NiSn(BO3)2 (space group R-3) by r2SCAN+U -> density 5.17 g/cm3, E$_{hull}$ (compound itself excluded from the hull) -33 meV atom⁻¹
TlCu4Se3 (space group P4/mmm) by r²SCAN -> density 7.44 g/cm3, E$_{hull}$ (compound itself excluded from the hull) 18 meV atom⁻¹, E$_{coh}$ 3.40 eV per atom, electronic DOS g(E$_F$) 0.35 per eV per atom
Sr2ClF3 (space group P-3m1) by r²SCAN -> net magnetization 0.0 μB/atom
AlCNa (space group Pnma) by HSE06 -> net magnetization 0.0 μB/atom
FeHO$_4$V (space group P2$_1$/c) by r2SCAN+U -> E$_{form}$ -1.9 eV per atom
Bi$_2$CsF$_7$ (space group C2/c) by PBE -> density 5.67 g/cm3, E$_{hull}$ (compound itself excluded from the hull) 35 meV atom⁻¹, E$_{coh}$ 3.88 eV per atom
CsF$_6$Hg$_2$K (space group P4/mmm) by r²SCAN -> cell volume per atom 19 A^3/atom
Ca$_4$O$_5$U (space group I4/m) by r2SCAN+U -> largest site-resolved magnetic moment 2.44 Bohr magnetons, net magnetization 0.00 T, magnitude of the spin polarization at the Fermi level 0.0 %, energy by which FM order is favored over the best competing order -10 meV per magnetic atom
Cl$_6$O$_2$Se$_2$ (space group P$\bar{1}$) by r2SCAN+D4 -> cell volume per atom 26 A^3/atom
BrLaMoO$_4$ (space group Pc) by HSE06 -> calculated minimum direct band gap 3.11 eV
cesium chlorate (space group R3m) by HSE06 -> net magnetization 0.0 μB/atom
Cs$_2$F$_6$InLi (space group Fm$\bar{3}$m), start: r²SCAN by G0W0 from r2SCAN -> lowest direct QP gap from one-shot GW starting from r2SCAN 9.80 eV, lowest direct bandgap relative to the fundamental bandgap (one-shot GW from r2SCAN) 0.03 eV
HfNV$_2$ (space group P4/nmm) by r²SCAN -> largest site-resolved magnetic moment 1.32 Bohr magnetons, net magnetization 0.00 T, magnitude of the spin polarization at the Fermi level 0.0 %
LaRhTe (space group P3m1) by r²SCAN -> density 8.15 g/cm3, E$_{hull}$ (compound itself excluded from the hull) 25 meV atom⁻¹, E$_{coh}$ 5.15 eV per atom, electronic DOS g(E$_F$) 0.077 per eV per atom
triiron tetraselenide (space group C2/m) by r²SCAN (remark: the magnetic order is undecided) -> largest site-resolved magnetic moment 3.29 Bohr magnetons, net magnetization 0.00 T, magnitude of the spin polarization at the Fermi level 0.0 %, energy by which FM order is favored over the best competing order -157 meV per magnetic atom; vs lab value: ordered moment 2.27 μB (monoclinic, pseudo NiAs type, powder, for Fe, 4.2 K, Fe(2) site, 4(i), neutron diffraction), saturation magnetisation 0.101 T (monoclinic, NiAs type with ordered vacancies, single crystal, 90 K, torque)
WMoF6 (space group Pmna) by r2SCAN+U -> net magnetization 0.0 μB/atom
pyroxene-type iron metagermanate by r²SCAN -> E$_{form}$ -1.6 eV per atom
BrCl$_3$Cs (space group I4/mmm) by r2SCAN+rVV10 -> density 3.22 g/cm3, E$_{hull}$ (compound itself excluded from the hull) 56 meV atom⁻¹, E$_{coh}$ 2.30 eV per atom
Rb$_2$Se$_2$TeTi (space group Cmcm) by HSEsol -> calculated minimum direct band gap 1.47 eV, density 4.25 g/cm3
Be$_2$CNTi (space group P$\bar{3}$m1) by r²SCAN -> E$_{form}$ -0.9 eV per atom
AlH$_6$K$_2$Li (space group P6$_3$mc) by r²SCAN -> decomposition energy per H$_2$ released 1.04 eV per molecule, weight fraction released as H$_2$ in the first step 3.13 %
Hf$_2$Ni$_2$Os$_3$Ti$_3$ (space group P4mm) by r²SCAN -> cell volume per atom 15 A^3/atom
NaRbS (space group P4/nmm) by r2SCAN+rVV10 -> calculated E$_g$ 3.0 eV
F$_4$MnNa$_4$O (space group P3m1) by r2SCAN+U -> cell volume per atom 12 A^3/atom